Computed values

GGA-PBE gives AlTi4N5 (R-3m) a density of states within about 0.4 eV of the Fermi level of 0.325 states/eV per atom.